DFT results

Within HSE06 hybrid DFT, BiInAg2I6 (R3) (in the unit cell of K2InBiI6) is found to have a calculated minimum direct energy gap of 2.622 eV and a hole effective mass (harmonic mean over directions) of 0.597 m0.

Si2CN4 (Aea2) (-1.5% biaxial strain in the (010) plane) was studied in HSE06 hybrid DFT, where its calculated minimum direct energy gap equals 5.824 eV, its E$_{strain}$ equals 3.575 meV atom⁻¹ and its average in-plane stress (σ$_{xx}$ + σ$_{yy}$)/2 (tensile > 0) equals -2.908 GPa.

Within r2SCAN meta-GGA, SrHOCl (C2/m) is found to have a calculated minimum direct energy gap of 5.513 eV.

ZnLuAlSe$_4$ (I-4) (at 2 GPa) was studied in HSEsol, where its calculated minimum direct energy gap equals 2.781 eV and its median ħω of optical transitions equals 5.592 eV.

Hf$_2$Zr$_2$TiO$_{10}$ (R3m) was studied in BEEF-vdW, where its calculated minimum direct energy gap equals 2.097 eV.

Within DD-r2SCANH, Cs$_2$NaCoC$_6$N$_6$ (Fm-3m) (ε$_{biax}$ = +1.2% in the (001) plane) is found to have a calculated minimum direct energy gap of 9.955 eV.

C10H4Cl2N4Te4 (P21/c) was studied in vdW-DF2, where its calculated minimum direct energy gap equals 0.975 eV.

In experiments on SrCu2O2 (I41/amd), the band gap is 3.2 eV (p-type). SrCu2O2 (I41/amd) (+1.5% biaxial strain in the (110) plane, other dimensions held) was studied in HSE06 hybrid DFT, where its calculated minimum direct energy gap equals 3.273 eV.

TlSe-type InGaTe2 (I4/mcm) (+3% uniaxial strain along [100]) was studied in HSE12, where its calculated minimum direct energy gap equals 0.452 eV.

Al$_5$P$_2$As$_2$Sb (C2) was studied in M11, where its calculated minimum direct energy gap equals 6.239 eV.

Within sX-LDA, Li2Ge2Se3 (C2/m) is found to have a calculated minimum direct energy gap of 1.296 eV.

rhombohedral S (R-3) (+0.75% biaxial strain in the (0001) plane) was studied in PBEsol+D3, where its calculated minimum direct energy gap equals 2.337 eV.

Within HSE06 hybrid DFT, Ba$_2$HgAs$_2$ (Cmc2$_1$) (ε$_{biax}$ = -2.4% in the (001) plane, all other strains zero) is found to have a calculated minimum direct energy gap of 0.701 eV.

YGaN$_2$ (R-3m) was studied in GW (G0W0@HSE06), where its calculated minimum direct energy gap equals 3.082 eV.

zirconium(IV) molybdate (ZrMo$_2$O$_8$) (P-3m1) (at 4.5 GPa) was studied in HSE06 hybrid DFT, where its calculated minimum direct energy gap equals 4.453 eV.

Within HSE06+D3, TeAsBr (P3m1) (in the unit cell of TeAsI) is found to have a calculated minimum direct energy gap of 1.756 eV and a hole effective mass (harmonic mean over directions) of 0.910 m0.